With r²SCAN, we obtain for GeSi7C8 (P3m1) a density of 3.602 g/cm³, a mean distance to the nearest neighbour of 1.892 Å, a lattice constant a of 3.096 Å, a lattice constant c of 20.29 Å and a mean distance from the Ge site to its 4 nearest neighbours of 1.938 Å.
With GGA-PBE, we obtain for tetragonal BaIn4Sn3 (P4/mmm) a density of 6.090 g/cm³, a mean distance to the nearest neighbour of 3.181 Å, a lattice constant a of 4.851 Å, a lattice constant c of 11.04 Å and a mean distance from the Sn site to its first shell of neighbours of 3.143 Å.
Calculations on cubic MnGa4 (Im-3m) (biaxial ε_∥ = +1.2%, (001) plane) with GGA-PBE yield a density of 6.175 g/cm³, a mean distance to the nearest neighbour of 2.443 Å, a shortest distance from Ga to its first shell of neighbours of 2.443 Å, a longest distance from Ga to its first shell of neighbours of 2.443 Å and a strain normal to the (001) plane of -0.766 %.
Calculations on Y5Pd2Bi (I4/mcm) with GGA-PBEsol yield a density of 7.100 g/cm³, a mean distance to the nearest neighbour of 2.998 Å, a lattice constant a of 7.733 Å, a lattice constant c of 13.55 Å and a mean distance from the Pd site to its 9 nearest neighbours of 2.969 Å.
In experiments on TaCo2 (α, MgZn2 type, P63/mmc) at ambient pressure, the density is 12.73 g/cm³ (X-ray density, X-ray diffraction). With GGA-PBEsol, we obtain for tetragonal TaCo2 (I4/mmm) (under an applied pressure of 9 GPa) a density of 13.51 g/cm³, a mean distance to the nearest neighbour of 2.523 Å and a mean distance from the Co site to its 12 nearest neighbours of 2.632 Å.
With GGA-PBE, we obtain for cubic Hg2O (Pn-3m) a density of 9.367 g/cm³, a mean distance to the nearest neighbour of 2.290 Å, a lattice constant a of 5.288 Å and a mean distance from the Hg site to its 2 nearest neighbours of 2.290 Å.
Measurements on ZnGa2Te4 (defect chalcopyrite, I-4) find a density of 5.67 g/cm³ (structure assignment uncertain). With GGA-PBE, we obtain for orthorhombic ZnGa2Te4 (Fmm2) a density of 5.419 g/cm³ and a mean distance to the nearest neighbour of 2.677 Å.
Experiment gives K2MoCl6 (Fm-3m) a = 9.85 Å (K2PtCl6 type). With LDA, we obtain for K2MoCl6 (Fm-3m) a density of 3.049 g/cm³, a mean distance to the nearest neighbour of 2.567 Å, a lattice constant a of 9.446 Å and a mean distance from the Mo site to its 6 nearest neighbours of 2.347 Å.